Computed values

| crystal | system | method | remark | quadrupole coupling C_Q of ¹⁷O [MHz] | field-gradient asymmetry η |
|---|---|---|---|---|---|
| In-Ga-O in the amorphous phase (In:Ga at. ratio 3:1) | O atom (bonded to 4 In at 2.15 to 2.22 Å), quenched sample no. 5, free of defects | r2SCAN | such values missed their lab check; a learned potential made the glass | -1.84 | 0.40 |